Relaxed structures from a DFT study of O on N's site near the interface of SiO2 on Si3N4

They can include metastable forms and reference structures, such as a clean host or a free molecule. Learned potentials proposed many of the starting structures, and made any amorphous part.

A periodic cell (H11N80O76Si97, charge -1), relaxed in r2SCAN:
264
Lattice="11.3 0 0 0 11.3 0 0.0291 0.0511 25.4063" pbc="T T T"
Si 3.285 9.726 0.191
O 6.388 10.192 0.222
O 9.064 5.928 0.342
Si 6.905 8.668 0.26
O 10.543 10.602 0.307
N 1.851 6.507 0.354
N 10.773 7.897 0.447
O 3.957 11.149 0.581
Si 9.691 2.258 0.671
O 5.031 5.975 0.76
N 4.244 8.407 0.777
O 11.138 2.963 0.937
N 1.767 9.328 0.86
Si 1.203 2.019 1.065
Si 6.158 4.851 1.055
N 8.357 3.121 1.228
Si 3.516 3.838 1.312
Si 5.453 11.001 1.254
Si 10.051 6.642 1.415
N 6.249 1.113 1.566
O 2.637 2.51 1.63
N 5.137 3.581 1.686
N 9.285 0.876 1.796
N 6.647 7.995 1.84
Si 10.66 11.135 1.879
Si 7.788 1.62 2.008
N 11.245 5.531 1.997
Si 1.575 6.144 1.974
N 0.712 0.885 2.213
N 2.736 4.943 2.329
N 7.164 5.31 2.389
Si 5.05 8.463 2.353
Si 1.432 9.252 2.603
Si 5.56 2.24 2.703
Si 8.094 3.913 2.748
N 5.16 10.131 2.709
N 11.07 9.784 2.834
N 9.173 7.129 2.898
Si 7.413 6.942 2.952
H 10.384 9.048 2.953
N 1.537 7.556 3.075
N 7.141 2.584 3.355
Si 11.017 4.619 3.442
H 3.457 7.277 3.515
N 2.502 10.134 3.607
N 4.436 1.403 3.651
N 0.904 3.418 3.717
N 9.523 3.865 3.714
N 4.418 7.549 3.675
Si 0.735 1.683 3.843
Si 2.413 4.226 3.855
Si 4.167 10.92 3.889
H 9.73 1.854 4.061
N 10.468 1.278 4.432
Si 9.668 6.72 4.536
N 11.173 5.997 4.633
N 6.807 7.374 4.579
N 2.431 5.662 4.727
Si 1.355 6.91 4.733
N 1.963 1.143 4.928
N 3.415 3.503 5.03
Si 3.576 1.824 5.126
N 8.441 5.553 5.096
Si 1.915 10.694 5.135
H 7.41 2.46 5.182
Si 5.214 7.206 5.159
Si 9.03 4.014 5.431
N 0.309 10.416 5.663
Si 10.277 0.303 5.769
N 9.259 7.771 5.847
N 8.056 2.709 5.941
Si 7.777 6.836 5.915
Si 3.299 4.962 5.967
N 4.858 5.654 6.025
N 1.829 7.641 6.245
N 8.904 10.673 6.26
H 10.858 4.977 6.365
N 2.896 10.067 6.455
H 5.593 10.582 6.486
N 10.163 4.293 6.646
N 5.018 8.253 6.57
N 4.2 1.523 6.716
Si 4.265 11.083 6.798
Si 3.303 8.482 6.882
Si 9.29 9.081 6.889
N 10.709 0.849 7.309
N 2.265 5.125 7.378
Si 5.79 5.251 7.43
N 6.995 6.544 7.392
Si 0.372 10.64 7.365
Si 7.455 2.473 7.533
N 6.058 3.527 7.65
N 7.681 9.151 7.74
Si 7.968 10.889 7.736
Si 1.802 6.736 7.757
Si 6.308 8.127 7.848
N 6.795 0.86 7.905
N 10.755 9.286 7.944
Si 4.667 2.526 8.1
N 1.596 0.236 8.175
Si 10.229 3.791 8.241
N 0.558 3.156 8.286
Si 0.491 1.493 8.413
N 3.143 7.606 8.375
N 8.907 2.709 8.502
Si 1.945 4.032 8.642
N 4.203 10.822 8.653
N 3.259 3.07 8.906
N 4.919 5.504 8.867
N 0.547 6.925 8.945
Si 5.624 0.336 9.194
N 8.863 11.159 9.186
Si 0.229 8.593 9.285
Si 2.611 10.949 9.395
Si 4.299 6.964 9.461
N 5.605 8.115 9.47
Si 9.38 1.46 9.589
N 10.191 4.842 9.599
H 5.297 4.93 9.612
N 5.098 1.831 9.72
N 1.688 9.53 9.853
N 11.059 1.275 9.984
H 9.341 4.812 10.142
N 1.689 4.814 10.176
Si 0.221 5.719 10.207
N 6.444 10.632 10.284
Si 3.566 2.263 10.425
N 2.408 0.968 10.682
Si 8.023 11.172 10.663
Si 5.845 9.128 10.83
N 10.893 8.674 10.883
N 8.41 1.573 10.988
H 8.777 7.047 11.041
N 3.865 6.458 11.059
Si 0.652 0.846 11.358
Si 2.909 4.995 11.361
Si 1.168 9.2 11.448
N 3.663 3.455 11.724
N 11.141 6.236 11.845
Si 9.961 7.537 11.759
O 7.014 8.727 11.93
N 4.449 9.164 11.915
N 8.686 10.739 12.221
Si 3.75 7.624 12.317
N 0.933 10.657 12.275
N 2.02 7.993 12.396
Si 9.07 1.149 12.485
N 10.769 1.573 12.598
O 2.208 5.392 12.791
O 5.617 4.732 12.932
Si 1.132 6.596 12.93
Si 7.417 9.929 12.99
N 6.071 11.058 13.037
Si 4.533 3.53 13.248
N 9.612 8.163 13.318
Si 4.592 10.24 13.31
H 10.162 8.999 13.494
O 3.249 11.13 13.533
O 5.415 2.242 13.609
O 8.045 1.609 13.692
N 4.648 7.043 13.761
Si 1.687 10.734 13.793
Si 6.006 5.959 13.912
O 7.458 6.745 13.9
Si 6.505 1.134 13.962
Si 0.112 1.868 14.123
O 1.218 3.04 14.155
O 0.821 6.862 14.516
Si 8.413 7.945 14.515
O 0.893 0.539 14.637
O 3.611 3.745 14.619
N 7.559 9.438 14.645
O 1.525 9.409 14.676
N 4.832 9.542 14.902
O 10.277 2.206 15.205
Si 4.506 7.913 15.247
O 6.191 5.16 15.327
Si 2.253 3.27 15.393
Si 1.521 8.002 15.448
O 6.38 0.523 15.48
Si 6.276 10.181 15.627
O 3.039 7.611 15.842
O 9.118 7.769 15.96
O 2.441 1.856 16.227
O 5.625 7.403 16.339
O 1.508 4.332 16.426
Si 6.328 5.973 16.712
Si 10.249 1.986 16.797
O 10.496 5.777 16.813
O 0.794 8.23 16.868
O 8.759 1.521 17.143
Si 9.304 6.785 17.224
O 6.163 9.949 17.242
O 0.097 0.961 17.265
O 7.825 6.099 17.331
Si 1.705 0.886 17.355
Si 0.205 4.648 17.382
O 1.978 10.562 17.466
O 10.565 3.356 17.562
O 5.474 5.136 17.759
Si 1.224 9.238 18.077
O 4.699 2.793 18.372
Si 7.986 1.78 18.529
O 7.296 3.248 18.561
O 9.676 7.501 18.646
Si 5.842 10.766 18.61
O 4.385 0.159 18.747
O 6.841 0.701 18.705
O 2.274 1.568 18.717
Si 5.822 3.908 18.734
O 11.113 9.695 18.738
O 0.62 5.089 18.866
Si 3.838 1.641 19.124
O 2.117 8.367 19.144
Si 9.983 8.84 19.529
O 9.069 1.498 19.689
O 8.569 9.592 19.731
O 6.041 9.839 19.93
O 5.783 4.609 20.185
O 3.868 6.533 20.168
Si 2.527 7.432 20.425
Si 0.755 4.95 20.469
O 3.94 2.103 20.668
O 1.865 3.797 20.7
Si 7.39 9.849 20.834
O 1.331 6.419 20.892
O 10.58 8.72 21.043
Si 4.874 5.612 21.076
Si 8.992 0.99 21.225
O 10.668 4.531 21.25
Si 3.156 3.244 21.505
O 7.682 11.332 21.472
O 10.256 0.049 21.58
O 2.886 8.407 21.668
O 8.99 2.402 22.02
O 4.014 4.547 21.953
O 5.819 6.55 21.969
O 7.313 8.714 21.982
Si 10.838 9.938 22.12
O 1.126 10.217 22.307
Si 10.069 3.551 22.443
O 2.687 2.474 22.817
Si 6.848 7.421 22.869
Si 2.18 9.144 22.906
O 11.322 2.692 22.971
O 8.133 6.506 23.256
O 10.142 9.465 23.49
Si 1.431 2.951 23.688
O 9.362 4.343 23.666
O 1.47 4.637 23.75
O 1.268 8.129 23.786
O 3.701 6.572 23.98
O 3.253 9.744 23.954
Si 8.377 5.388 24.424
N 6.152 7.838 24.375
Si 2.566 5.531 24.579
H 9.63 1.822 24.703
O 1.517 1.874 24.896
O 6.953 4.813 24.988
Si 4.742 7.203 25.099
Si 9.996 9.277 25.091
O 3.385 4.263 25.169
Si 1.127 8.029 25.401
O 8.484 8.865 25.353

A periodic cell (H11N80O76Si97, net moment 1 μB), relaxed in r2SCAN:
264
Lattice="11.3 0 0 0 11.3 0 0.0291 0.0511 25.4063" pbc="T T T"
Si 3.295 9.7 0.143
Si 6.922 8.636 0.224
O 6.416 10.17 0.164
O 9.055 5.918 0.342
N 1.857 6.487 0.335
O 10.547 10.591 0.316
N 10.788 7.887 0.441
O 3.972 11.132 0.522
Si 9.686 2.246 0.676
N 4.246 8.372 0.729
O 5.032 5.943 0.764
N 1.781 9.316 0.836
O 11.134 2.947 0.946
Si 1.203 2.009 1.068
Si 6.158 4.819 1.069
N 8.35 3.099 1.249
Si 5.473 10.98 1.173
Si 3.514 3.82 1.322
Si 10.052 6.634 1.401
N 6.246 1.077 1.594
O 2.634 2.494 1.663
N 5.128 3.546 1.729
N 9.285 0.86 1.81
N 6.653 7.973 1.812
Si 10.661 11.126 1.882
Si 7.791 1.598 2.026
N 11.245 5.524 1.993
Si 1.573 6.136 1.952
N 0.714 0.879 2.224
N 2.737 4.943 2.325
Si 5.047 8.412 2.293
N 7.159 5.292 2.405
Si 1.424 9.235 2.564
N 5.139 10.092 2.615
Si 5.562 2.198 2.737
Si 8.089 3.897 2.763
N 11.079 9.775 2.837
Si 7.421 6.933 2.939
N 9.177 7.127 2.886
H 10.393 9.034 2.935
N 1.544 7.557 3.053
N 7.138 2.556 3.377
Si 11.014 4.627 3.445
H 3.485 7.214 3.498
N 2.477 10.15 3.593
N 4.44 1.323 3.729
N 0.907 3.429 3.734
N 9.523 3.864 3.724
N 4.425 7.55 3.656
Si 4.102 10.866 3.696
Si 0.739 1.695 3.837
Si 2.411 4.25 3.851
H 9.75 1.877 4.07
N 10.482 1.292 4.442
Si 9.672 6.737 4.529
N 11.178 6.016 4.629
N 6.822 7.386 4.562
N 2.434 5.684 4.722
Si 1.357 6.932 4.715
N 1.985 1.145 4.922
N 3.437 3.538 5.018
N 8.452 5.569 5.1
Si 5.234 7.226 5.141
Si 1.882 10.71 5.137
Si 3.551 1.881 5.156
H 7.422 2.465 5.191
Si 9.036 4.029 5.441
N 0.304 10.428 5.681
Si 10.271 0.33 5.784
N 9.262 7.797 5.837
Si 7.786 6.855 5.909
N 8.063 2.723 5.952
Si 3.307 5.003 5.967
N 4.867 5.683 6.016
N 1.847 7.691 6.216
N 8.904 10.701 6.273
H 10.867 4.993 6.368
N 2.986 10.133 6.365
H 5.509 10.669 6.435
N 5.046 8.286 6.547
N 10.176 4.304 6.646
N 4.16 1.542 6.738
Si 3.334 8.515 6.834
Si 9.286 9.1 6.889
Si 4.244 11.132 6.996
N 10.721 0.873 7.319
N 2.273 5.165 7.374
Si 5.793 5.279 7.427
N 7.003 6.565 7.387
Si 0.349 10.659 7.389
Si 7.46 2.495 7.544
N 6.056 3.549 7.648
Si 1.811 6.785 7.745
N 7.686 9.172 7.743
Si 6.32 8.144 7.85
Si 7.971 10.908 7.754
N 6.786 0.878 7.922
N 10.747 9.3 7.953
Si 4.669 2.564 8.118
N 1.609 0.232 8.177
Si 10.239 3.806 8.243
N 0.573 3.173 8.281
N 3.155 7.666 8.343
Si 0.51 1.512 8.425
N 8.912 2.727 8.509
Si 1.949 4.067 8.642
N 4.204 10.851 8.729
N 3.258 3.099 8.911
N 4.911 5.541 8.852
N 0.56 6.952 8.938
N 8.87 11.18 9.196
Si 5.653 0.38 9.251
Si 0.222 8.609 9.299
Si 4.295 7.005 9.453
N 5.608 8.147 9.464
Si 2.581 10.973 9.452
Si 9.386 1.482 9.603
N 10.198 4.868 9.589
H 5.286 4.978 9.607
N 5.096 1.871 9.735
N 1.681 9.545 9.871
N 11.068 1.293 9.988
H 9.355 4.824 10.143
N 1.693 4.84 10.173
Si 0.226 5.743 10.206
N 6.461 10.65 10.303
Si 3.557 2.297 10.44
N 2.401 0.996 10.694
Si 8.044 11.183 10.685
Si 5.852 9.143 10.844
N 10.883 8.687 10.89
N 8.417 1.587 10.999
N 3.858 6.489 11.045
H 8.772 7.053 11.047
Si 0.634 0.869 11.384
Si 2.912 5.021 11.362
Si 1.155 9.212 11.467
N 3.656 3.479 11.73
N 11.142 6.252 11.841
Si 9.952 7.544 11.768
O 7.025 8.743 11.934
N 4.45 9.181 11.915
N 8.693 10.756 12.241
Si 3.748 7.642 12.32
N 0.928 10.676 12.282
N 2.017 8.008 12.399
Si 9.066 1.171 12.507
N 10.766 1.596 12.609
O 2.211 5.412 12.789
O 5.605 4.744 12.93
Si 1.129 6.609 12.934
Si 7.422 9.94 13.007
N 6.073 11.068 13.043
Si 4.526 3.544 13.263
N 9.605 8.17 13.324
Si 4.593 10.251 13.322
H 10.169 8.992 13.516
O 3.246 11.136 13.533
O 5.405 2.249 13.607
O 8.035 1.63 13.703
N 4.642 7.056 13.757
Si 1.684 10.745 13.805
Si 6.001 5.969 13.912
O 7.45 6.756 13.893
Si 6.497 1.145 13.975
Si 0.11 1.883 14.14
O 1.217 3.051 14.166
O 0.81 6.869 14.514
Si 8.406 7.945 14.523
O 0.887 0.549 14.641
O 3.605 3.754 14.63
O 1.512 9.415 14.674
N 7.559 9.443 14.656
N 4.831 9.548 14.907
O 10.268 2.209 15.215
O 6.186 5.164 15.321
Si 4.499 7.918 15.251
Si 2.25 3.271 15.41
O 6.373 0.528 15.489
Si 1.51 8.007 15.451
Si 6.274 10.185 15.639
O 3.029 7.617 15.837
O 9.113 7.757 15.962
O 2.438 1.85 16.231
O 5.614 7.399 16.339
O 1.499 4.325 16.443
Si 6.316 5.968 16.714
Si 10.241 1.971 16.806
O 10.483 5.76 16.818
O 0.779 8.227 16.865
O 8.756 1.491 17.148
Si 9.294 6.772 17.227
O 6.164 9.942 17.249
O 0.094 0.946 17.262
O 7.811 6.096 17.335
Si 1.701 0.874 17.357
Si 0.191 4.634 17.395
O 1.975 10.549 17.464
O 10.555 3.339 17.577
O 5.459 5.12 17.749
Si 1.219 9.228 18.077
O 4.691 2.771 18.36
Si 7.977 1.765 18.529
O 7.288 3.233 18.536
O 9.671 7.489 18.646
Si 5.836 10.752 18.62
O 4.377 0.136 18.749
O 6.831 0.69 18.721
O 2.267 1.553 18.721
Si 5.813 3.887 18.716
O 11.113 9.686 18.746
O 0.601 5.074 18.881
Si 3.834 1.622 19.119
O 2.111 8.341 19.132
Si 9.978 8.828 19.525
O 9.055 1.497 19.697
O 8.566 9.585 19.724
O 6.036 9.819 19.937
O 5.779 4.577 20.173
O 3.863 6.499 20.15
Si 2.526 7.402 20.407
Si 0.749 4.93 20.48
O 3.941 2.083 20.664
O 1.855 3.771 20.71
Si 7.391 9.829 20.831
O 1.332 6.397 20.899
O 10.568 8.703 21.044
Si 4.869 5.581 21.058
Si 8.984 0.974 21.226
O 10.668 4.511 21.275
Si 3.154 3.219 21.5
O 7.683 11.307 21.482
O 2.897 8.381 21.645
O 10.258 11.341 21.573
O 4.012 4.524 21.948
O 8.984 2.379 22.037
O 5.817 6.522 21.951
O 7.328 8.682 21.973
Si 10.839 9.929 22.103
O 1.13 10.199 22.282
Si 10.068 3.521 22.456
O 2.692 2.445 22.817
Si 6.858 7.381 22.84
Si 2.183 9.123 22.868
O 11.317 2.655 22.986
O 8.132 6.456 23.244
O 10.16 9.465 23.489
Si 1.434 2.918 23.681
O 9.37 4.303 23.697
O 1.473 4.602 23.753
O 1.278 8.111 23.764
O 3.261 9.723 23.916
O 3.714 6.523 23.964
Si 8.375 5.356 24.425
N 6.168 7.794 24.357
Si 2.573 5.495 24.568
H 9.618 1.799 24.714
O 1.532 1.858 24.909
O 6.954 4.777 25.006
Si 4.757 7.155 25.07
Si 10.01 9.269 25.082
O 3.39 4.231 25.179
O 8.503 8.838 25.349
Si 1.136 8.008 25.372

A periodic cell (H11N80O76Si97, net moment 1 μB), relaxed in r2SCAN:
264
Lattice="11.3 0 0 0 11.3 0 0.0291 0.0511 25.4063" pbc="T T T"
Si 3.283 9.641 0.147
O 6.402 10.111 0.137
Si 6.926 8.574 0.216
O 9.025 5.906 0.349
N 1.839 6.448 0.328
O 10.553 10.561 0.322
N 10.779 7.856 0.436
O 3.958 11.074 0.585
Si 9.657 2.21 0.681
N 4.236 8.311 0.714
O 5.03 5.888 0.775
N 1.773 9.268 0.848
O 11.109 2.91 0.932
Si 1.184 1.986 1.063
Si 6.157 4.761 1.093
Si 5.498 10.913 1.164
N 8.326 3.055 1.287
Si 3.497 3.794 1.35
Si 10.037 6.609 1.405
N 6.244 1.005 1.631
O 2.613 2.467 1.677
N 9.272 0.813 1.812
N 5.109 3.481 1.759
N 6.647 7.926 1.803
Si 10.657 11.096 1.888
N 11.225 5.493 1.993
Si 1.55 6.106 1.95
Si 7.788 1.553 2.062
N 0.704 0.856 2.221
N 2.727 4.94 2.332
Si 5.027 8.309 2.277
N 7.145 5.254 2.431
Si 1.39 9.154 2.564
N 5.114 10.005 2.616
Si 5.551 2.131 2.768
Si 8.073 3.862 2.802
N 11.072 9.739 2.843
N 9.177 7.116 2.885
Si 7.425 6.905 2.959
H 10.37 9.016 2.969
N 1.55 7.505 3.065
N 7.116 2.502 3.407
Si 3.93 10.873 3.37
Si 11.003 4.62 3.467
H 3.615 6.886 3.473
N 4.42 7.471 3.645
N 2.434 10.139 3.587
N 0.902 3.427 3.739
N 9.51 3.852 3.748
N 4.416 1.162 3.753
Si 0.715 1.702 3.826
Si 2.422 4.249 3.867
H 9.751 1.927 4.113
N 10.465 1.285 4.428
Si 9.688 6.747 4.539
N 11.188 6.009 4.63
N 6.834 7.411 4.555
Si 1.407 6.873 4.749
N 3.553 3.489 4.848
N 2.467 5.61 4.824
N 1.967 1.139 4.888
Si 3.518 1.869 5.144
N 8.453 5.591 5.095
Si 5.249 7.198 5.144
H 7.44 2.448 5.231
Si 1.849 10.731 5.159
Si 9.027 4.053 5.472
N 0.289 10.439 5.695
Si 10.254 0.357 5.795
N 9.276 7.821 5.834
Si 7.794 6.882 5.913
N 8.088 2.723 5.975
N 4.914 5.679 5.982
Si 3.406 4.834 6.08
N 1.851 7.741 6.196
N 3.088 10.18 6.234
N 8.897 10.723 6.281
H 10.845 5.042 6.41
H 5.528 10.709 6.444
N 5.06 8.297 6.523
N 4.144 1.569 6.702
N 10.15 4.354 6.678
Si 3.357 8.536 6.792
Si 9.278 9.122 6.897
Si 4.269 11.182 7.016
N 10.719 0.904 7.319
N 2.213 5.218 7.406
Si 5.806 5.297 7.415
N 7.016 6.599 7.39
Si 0.321 10.686 7.408
Si 7.464 2.52 7.574
N 6.117 3.599 7.669
Si 1.801 6.831 7.744
N 7.685 9.197 7.746
Si 6.323 8.166 7.848
Si 7.963 10.935 7.769
N 6.79 0.905 7.914
Si 4.564 2.771 8.001
N 10.73 9.33 7.967
N 1.612 0.245 8.157
N 0.536 3.205 8.303
Si 10.216 3.844 8.273
N 3.151 7.73 8.322
Si 0.515 1.544 8.429
N 8.92 2.743 8.532
Si 1.896 4.127 8.668
N 4.199 10.9 8.727
N 4.916 5.59 8.84
N 3.167 3.119 8.936
N 0.558 7.006 8.955
Si 5.638 0.485 9.239
N 8.862 11.203 9.21
Si 0.213 8.651 9.317
Si 4.284 7.048 9.439
N 5.596 8.197 9.455
Si 2.579 11.009 9.457
Si 9.393 1.5 9.618
N 10.169 4.931 9.599
H 5.295 5.035 9.6
N 5.072 1.976 9.675
N 1.672 9.587 9.881
N 11.077 1.294 9.99
N 1.649 4.878 10.209
H 9.334 4.871 10.164
Si 0.203 5.797 10.219
N 6.425 10.729 10.305
Si 3.552 2.335 10.425
N 2.405 1.012 10.701
Si 8.019 11.226 10.691
Si 5.83 9.207 10.83
N 10.874 8.736 10.906
N 8.419 1.623 11.008
N 3.837 6.526 11.032
H 8.761 7.105 11.051
Si 0.643 0.891 11.391
Si 2.891 5.052 11.368
Si 1.151 9.248 11.479
N 3.635 3.509 11.736
Si 9.94 7.593 11.778
N 11.123 6.299 11.856
O 7.007 8.793 11.915
N 4.434 9.22 11.914
N 8.676 10.79 12.245
Si 3.739 7.674 12.313
N 0.925 10.706 12.3
N 2.009 8.044 12.411
Si 9.06 1.199 12.515
N 10.762 1.621 12.614
O 2.207 5.453 12.802
O 5.594 4.771 12.924
Si 1.118 6.645 12.94
Si 7.407 9.971 13.006
N 6.059 11.098 13.057
Si 4.512 3.572 13.26
N 9.592 8.216 13.334
Si 4.579 10.28 13.327
H 10.146 9.046 13.523
O 5.396 2.282 13.617
O 3.236 11.168 13.556
O 8.026 1.657 13.712
N 4.638 7.085 13.751
Si 1.676 10.772 13.822
Si 5.994 5.997 13.901
O 7.443 6.787 13.884
Si 6.486 1.176 13.984
Si 0.1 1.907 14.146
O 1.206 3.076 14.178
O 0.793 6.898 14.521
Si 8.394 7.975 14.524
O 3.596 3.78 14.637
O 0.875 0.575 14.657
O 1.5 9.444 14.695
N 7.545 9.469 14.657
N 4.818 9.571 14.912
O 10.257 2.229 15.223
Si 4.49 7.939 15.248
O 6.185 5.189 15.309
Si 2.245 3.291 15.416
O 6.361 0.555 15.499
Si 1.501 8.029 15.455
Si 6.263 10.21 15.637
O 3.02 7.635 15.836
O 9.097 7.772 15.965
O 2.435 1.867 16.236
O 5.598 7.412 16.344
O 1.49 4.335 16.46
Si 6.305 5.982 16.707
Si 10.233 1.98 16.811
O 10.469 5.766 16.82
O 0.773 8.235 16.875
O 8.753 1.482 17.159
Si 9.28 6.781 17.224
O 6.166 9.953 17.249
O 0.088 0.959 17.268
O 7.796 6.109 17.34
Si 1.695 0.885 17.354
Si 0.174 4.641 17.402
O 1.968 10.559 17.471
O 10.537 3.346 17.588
O 5.455 5.115 17.736
Si 1.212 9.238 18.082
O 4.69 2.762 18.348
Si 7.972 1.76 18.536
O 7.286 3.23 18.536
O 9.665 7.492 18.646
Si 5.833 10.748 18.623
O 6.825 0.688 18.743
O 2.264 1.555 18.723
Si 5.809 3.882 18.701
O 4.372 0.128 18.752
O 11.106 9.696 18.754
O 0.576 5.079 18.893
Si 3.832 1.617 19.111
O 2.095 8.346 19.145
Si 9.974 8.827 19.525
O 9.046 1.492 19.71
O 8.562 9.581 19.735
O 6.03 9.809 19.94
O 3.846 6.489 20.144
O 5.763 4.566 20.161
Si 2.513 7.395 20.408
Si 0.735 4.924 20.488
O 3.94 2.079 20.656
O 1.838 3.761 20.713
Si 7.383 9.814 20.837
O 1.324 6.39 20.912
Si 4.852 5.565 21.045
O 10.566 8.695 21.044
Si 8.972 0.961 21.235
O 10.661 4.499 21.297
Si 3.143 3.205 21.492
O 7.676 11.288 21.499
O 10.25 11.332 21.584
O 2.899 8.369 21.651
O 3.998 4.51 21.943
O 5.801 6.505 21.939
O 7.322 8.658 21.977
O 8.969 2.364 22.052
Si 10.834 9.919 22.103
O 1.126 10.19 22.29
Si 10.061 3.499 22.468
O 2.685 2.417 22.806
Si 6.853 7.346 22.827
Si 2.179 9.113 22.867
O 11.306 2.62 22.993
O 8.115 6.404 23.235
O 10.159 9.447 23.491
Si 1.428 2.882 23.675
O 9.372 4.273 23.723
O 1.469 4.563 23.754
O 1.281 8.094 23.762
O 3.254 9.714 23.926
O 3.711 6.468 23.965
Si 8.361 5.321 24.433
N 6.169 7.737 24.355
Si 2.565 5.45 24.575
H 9.564 1.773 24.717
O 1.535 1.83 24.91
O 6.949 4.723 25.025
Si 4.761 7.089 25.064
Si 10.009 9.244 25.08
O 3.379 4.193 25.203
O 8.501 8.817 25.346
Si 1.123 7.966 25.364
